{"formula": "4H-zinc sulfide", "case": "started as P63mc", "xc": "DFT-LDA", "remark": "doubtful: it includes the strain energy of another functional's geometry", "energy relative to the P3m1 phase [meV atom⁻¹]": 1.18}